DFT results

## monoclinic HfO2 [P21/c], Ag_Hf defect
HSE06 results
Ag off-site displacement, q = +1: 0.64 angstrom